First-principles data

Q: What does r2SCAN+rVV10//rev-vdW-DF2 give for the reaction Ru(CH3NC(CH3)NCH2)(Me-amd)* → Ru(Me-amd)* + CH3NC(CH3)NCH2* on Ru(0001) (Me-amd: N,N'-dimethylacetamidinate) (remark: the same calculation in rev-vdW-DF2 missed its lab check)?
A: The energy barrier for the surface reaction from the adsorbed initial state is 1.02 eV.

Task: estimate the r2SCAN+rVV10 result for an Ta_6 cluster adsorbed on the α-cristobalite SiO$_{2}$(101) surface at a coverage of 4.9 single silanols/nm² (remark: this method missed its lab check; reactions weren't searched for, so a lower one may exist).
Answer: relative energy of the surface-bond-cleaving geometry versus the lowest-lying intact geometry -6.08 eV

Q: What does LAK on r2SCAN geometries give for an O atom (bonded to 2 In and 2 Zn; 2.80 Å from the defect) at interstitial H (charge -1; as H on metal; nearest metals Zn at 1.6 Å, Zn at 1.8 Å, Ga at 2.6 Å, Zn at 2.7 Å and In at 3.2 Å) in a-InGaZnO$_{4}$ (remark: such values missed their lab check; a learned potential made the glass; usually not the lowest form at this charge)?
A: The ¹⁷O C_Q is 3.29 MHz.

Task: estimate the HSE06 (relaxed in HSE06) result for amorphous indium gallium oxide (2:1 In:Ga) with one O replaced by F (first shell of the O site before the defect is introduced: Ga at 1.90 Å, In at 2.03 and 2.18 Å) (remark: a learned potential made the glass; not checked against measurements; one site in one model).
Answer: O-vacancy filling reaction energy vs. ½F$_{2}$ (q$_{empty}$ = 0, q$_{filled}$ = +1, E$_{F}$ at CBM, favorable below zero) -4.47 eV and O-vacancy filling reaction energy vs. ½F$_{2}$ (q$_{empty}$ = +2, q$_{filled}$ = +1, E$_{F}$ at CBM, favorable below zero) -4.14 eV